{"formula": "orthorhombic La4SnBiON", "sg": "Pmn2_1", "xc": "r2SCAN", "density [g/cm³]": 6.43, "energy above competing phases [meV/atom]": 76, "cohesive energy [eV/atom]": 5.32}
{"formula": "monoclinic Ga2TaSbO8", "sg": "P2/c", "xc": "r2SCAN", "density [g/cm³]": 6.67, "energy above competing phases [meV/atom]": 112, "cohesive energy [eV/atom]": 5.33}
{"formula": "orthorhombic NH4Cd2F5", "sg": "Pnma", "xc": "r2SCAN", "density [g/cm³]": 4.58, "energy above competing phases [meV/atom]": 25, "cohesive energy [eV/atom]": 3.41}
{"formula": "orthorhombic In2GaAs3", "sg": "Cmc2_1", "xc": "r2SCAN+rVV10", "density [g/cm³]": 5.56, "energy above competing phases [meV/atom]": 14, "cohesive energy [eV/atom]": 3.28}
{"formula": "orthorhombic thallium metavanadate (TlVO3)", "sg": "Pnma", "xc": "r2SCAN", "density [g/cm³]": 5.48, "energy above competing phases [meV/atom]": 13, "cohesive energy [eV/atom]": 5.15, "experiment": "TlVO3 (Pbcm): density = 6.09 g/cm³ (290 K)"}
{"formula": "cubic ZrIr2Zn", "sg": "Fm-3m", "xc": "r2SCAN", "density [g/cm³]": 14.36, "energy above competing phases [meV/atom]": -2, "cohesive energy [eV/atom]": 6.09, "states at Fermi level [per eV per atom]": 0.08}
{"formula": "orthorhombic Mn2FeGaAl2", "sg": "Amm2", "xc": "r2SCAN", "density [g/cm³]": 5.90, "energy above competing phases [meV/atom]": -2, "cohesive energy [eV/atom]": 3.80, "states at Fermi level [per eV per atom]": 0.52}
{"formula": "trigonal Sc2HfPb2N2", "sg": "P-3m1", "xc": "r2SCAN", "density [g/cm³]": 9.41, "energy above competing phases [meV/atom]": 104, "cohesive energy [eV/atom]": 5.48, "states at Fermi level [per eV per atom]": 0.62}
{"formula": "hexagonal sodium arsenide (Na3As)", "sg": "P6_3/m", "xc": "HSE06", "density [g/cm³]": 1.97, "experiment": "Na3As (P63/mmc): density = 2.36 g/cm³"}
{"formula": "GaAlSi2C2N2", "sg": "Pm", "xc": "r2SCAN", "density [g/cm³]": 4.03, "energy above competing phases [meV/atom]": 119, "cohesive energy [eV/atom]": 5.73}
{"formula": "Ru4AlSi3", "sg": "Im-3m", "xc": "PBEsol", "density [g/cm³]": 8.62, "energy above competing phases [meV/atom]": 13, "states at Fermi level [per eV per atom]": 0.19}
{"formula": "Na9Ag3BiNb3O16", "sg": "R3m", "xc": "r2SCAN", "density [g/cm³]": 5.18, "energy above competing phases [meV/atom]": 57, "cohesive energy [eV/atom]": 4.57}
{"formula": "rhombohedral Sc3WRe5", "sg": "R-3m", "xc": "PBEsol", "density [g/cm³]": 13.53, "energy above competing phases [meV/atom]": -4, "states at Fermi level [per eV per atom]": 0.57}
{"formula": "monoclinic Ba5LaTh25P32", "sg": "P2/m", "xc": "r2SCAN", "density [g/cm³]": 7.33, "cohesive energy [eV/atom]": 5.95, "states at Fermi level [per eV per atom]": 0.417}
{"formula": "Rh20As3P8", "sg": "P4/mmm", "xc": "r2SCAN", "density [g/cm³]": 9.08, "energy above competing phases [meV/atom]": 30, "cohesive energy [eV/atom]": 5.41, "states at Fermi level [per eV per atom]": 0.33}
{"formula": "rhombohedral GdGe26Si26Bi", "sg": "R3m", "xc": "HSEsol", "density [g/cm³]": 4.29, "energy above competing phases [meV/atom]": 90}
{"formula": "orthorhombic CaPt2Sn", "sg": "Cmcm", "xc": "r2SCAN", "density [g/cm³]": 11.20, "cohesive energy [eV/atom]": 4.96, "states at Fermi level [per eV per atom]": 0.391}
{"formula": "monoclinic Zn2Al3Sb3Te2", "sg": "C2", "xc": "r2SCAN", "density [g/cm³]": 4.74, "energy above competing phases [meV/atom]": 28, "cohesive energy [eV/atom]": 2.95}
{"formula": "monoclinic lanthanum tritelluride (LaTe3)", "sg": "P2_1/m", "xc": "vdW-DF-cx", "density [g/cm³]": 6.33, "energy above competing phases [meV/atom]": 224, "states at Fermi level [per eV per atom]": 0.70, "experiment": "LaTe3 (orthorhombic (pseudotetragonal), Cmcm): density = 6.88 g/cm³"}
{"formula": "tetragonal BeAl2GeAs4", "sg": "I-42m", "xc": "r2SCAN", "density [g/cm³]": 4.22, "energy above competing phases [meV/atom]": 25, "cohesive energy [eV/atom]": 3.70}
{"formula": "CaY2HfSe6", "sg": "C2/m", "case": "no spin", "xc": "r2SCAN+rVV10", "density [g/cm³]": 5.16, "cohesive energy [eV/atom]": 5.39}
{"formula": "orthorhombic Hf4C3O", "sg": "Cmmm", "xc": "r2SCAN", "density [g/cm³]": 12.94, "energy above competing phases [meV/atom]": 25, "cohesive energy [eV/atom]": 7.98, "states at Fermi level [per eV per atom]": 0.20}
{"formula": "RbLa2Au4", "sg": "I4/mmm", "xc": "r2SCAN", "density [g/cm³]": 9.69, "cohesive energy [eV/atom]": 3.89, "states at Fermi level [per eV per atom]": 0.478}
{"formula": "monoclinic Ta15SnGeC14", "sg": "P2_1/m", "xc": "r2SCAN", "density [g/cm³]": 13.74, "energy above competing phases [meV/atom]": 35, "cohesive energy [eV/atom]": 8.14, "states at Fermi level [per eV per atom]": 0.33}